Calculations on Co<sub>21</sub>B<sub>6</sub>Sn<sub>2</sub> in Fm-3m, cubic with DFT-PBEsol yield a N(E) within ~0.4 eV of E<sub>F</sub> of 1.180 states/eV per atom, a spin polarization P close to the Fermi level of -38.74 % and a largest local spin magnetic moment μ<sub>spin</sub> of 1.718 μB.

With HISS, we obtain for Lu replacing Mg (LuMg) in ilmenite MgTiO<sub>3</sub> (1 in 8) a computed maximum bandgap in the neighbourhood of the Fermi energy of 3.473 eV, a computed energy gap between occupied and unoccupied states of 2.781 eV, a total spin magnetic moment of the cell of 1 μB and a largest local spin magnetic moment μ<sub>spin</sub> of 0.738 μB. When undoped MgTiO3 (R-3) is measured, the band gap is 3.7 eV (298 K).